SnCd2Te3 in Pmn2_1 | HSE12s | calculated E_g (direct) 1.987 eV
SnSi4C5 in I-4m2 | r²SCAN | electron effective mass 0.30 mₑ
AgTlSnCl5F in P1 | r²SCAN (remark: doubtful) | directionally averaged hole effective mass (harmonic mean) 6.013 mₑ
RhCu3 in Pmmm, on the lattice of AuCu3 | r²SCAN (remark: doubtful: the cells may be in different spin or electronic states, so their differences needn't come from the stated change) | average DOS within approximately ±0.2 eV of the Fermi level 0.709 states/eV per atom | Fermi velocity averaged over the Fermi surface 3.801 10⁵ m/s | intraband plasma frequency ω_p (isotropic average) 5.552 eV | bulk resistivity × MFP, directional mean 8.477 10⁻¹⁶ Ω m²
ordered InP0.2As0.4Sb0.4 in C2/m | MS-PBEl | calculated bandgap 0.0 eV
BeZn3Se4 in I-42m | GGA-PBEsol | volume per atom 21 Å³ per atom
AgCd2GaTe4 in I-42m, +0.5% (001) biaxial strain | HSE06 (remark: without LO-TO splitting) | top zone-centre optical mode 197 cm⁻¹
Ru2Al7 in P-31m | PET-OMat-S (machine-learned potential) | VRH shear modulus G 41.82 GPa | VRH Young's modulus 112.5 GPa | elastic tensor component C11 158.1 GPa | elastic tensor component C12 110.1 GPa | elastic tensor component C13 73.66 GPa | elastic tensor component C33 269.8 GPa
Fe3CoPd2 in P4/mmm | MACE-MPA-0 (machine-learned potential) | bulk modulus 164 GPa
RbICl2 in R-3m | r²SCAN | highest Γ-point phonon frequency of the simulation cell 263.3 cm⁻¹
Ti2CO in R3m | GGA-PBEsol | bulk modulus 241 GPa
TiTe4 in P4/mcc | vdW-DF-cx | average DOS within approximately ±0.2 eV of the Fermi level 0.284 states/eV per atom